DFT results

Q: What does band alignment (HSE06, as a correction to r²SCAN+rVV10) give for the (001) surface of Mg4CdTe5 in P21 (against: water) (remark: about 0.4 eV less on a face of like energy)?
A: The margin for making hydrogen at pH 7 by HSE06 is 0.81 eV and the limiting margin for splitting neutral water by HSE06 at the most stable face is 0.81 eV.

Q: What does band alignment (HSE06, as a correction to r²SCAN+rVV10) give for the MgAl<sub>2</sub>Te<sub>4</sub> (100) surface in No. 82 (against: water) (remark: about 0.4 eV more on a face of like energy)?
A: The margin for making hydrogen at pH 7 by HSE06 is 0.28 eV and the limiting margin for splitting neutral water by HSE06 at the most stable face is 0.28 eV.

Task: estimate the band alignment (HSE06, as a correction to r²SCAN+rVV10) result for the (NH<sub>4</sub>)<sub>2</sub>ThW<sub>6</sub>(S<sub>2</sub>)<sub>6</sub>(S<sub>6</sub>)S<sub>2</sub>Br<sub>14</sub> (10-14) surface in No. 148 (against: water).
Answer: margin for making hydrogen at pH 7 by HSE06 1.11 eV, margin for making oxygen at pH 7 by HSE06 0.75 eV and limiting margin for splitting neutral water by HSE06 at the most stable face 0.75 eV

Q: What does band alignment (HSE06, as a correction to r²SCAN+rVV10) give for the gamma-In<sub>2</sub>Se<sub>3</sub> (11-20) surface (remark: a learned potential puts a cut that couldn't be used 0.11 J/m² lower)?
A: The margin for making hydrogen at pH 7 by HSE06 is -0.32 eV, the margin for making oxygen at pH 7 by HSE06 is 1.06 eV and the limiting margin for splitting neutral water by HSE06 at the most stable face is -0.32 eV.

Q: What does band alignment (HSE06, as a correction to r²SCAN+rVV10) give for the Li<sub>2</sub>CdSiSe<sub>4</sub> (010) surface in No. 31 (against: water)?
A: The margin for making hydrogen at pH 7 by HSE06 is 0.78 eV, the margin for making oxygen at pH 7 by HSE06 is 1.02 eV and the limiting margin for splitting neutral water by HSE06 at the most stable face is 0.78 eV.

Q: What does band alignment (HSE06, as a correction to r²SCAN+rVV10) give for the KInS<sub>2</sub> (100) surface in No. 140 (against: water)?
A: The margin for making hydrogen at pH 7 by HSE06 is 0.66 eV, the margin for making oxygen at pH 7 by HSE06 is 1.49 eV and the limiting margin for splitting neutral water by HSE06 is 0.66 eV.

Task: estimate the band alignment (HSE06, as a correction to r²SCAN+rVV10) result for the SiAsSe (100) surface in No. 52 (against: water).
Answer: margin for making hydrogen at pH 7 by HSE06 0.83 eV, margin for making oxygen at pH 7 by HSE06 0.67 eV and limiting margin for splitting neutral water by HSE06 at the most stable face 0.67 eV

Task: estimate the band alignment (HSE06, as a correction to r²SCAN+rVV10) result for the AlP (100) surface in No. 61 (against: water).
Answer: margin for making hydrogen at pH 7 by HSE06 0.69 eV, margin for making oxygen at pH 7 by HSE06 0.82 eV and limiting margin for splitting neutral water by HSE06 0.69 eV

Task: estimate the band alignment (HSE06, as a correction to r²SCAN) result for the olivine-type Mg<sub>2</sub>GeS<sub>4</sub> (100) surface (against: water).
Answer: margin for making hydrogen at pH 7 by HSE06 -0.10 eV, margin for making oxygen at pH 7 by HSE06 2.37 eV and limiting margin for splitting neutral water by HSE06 -0.10 eV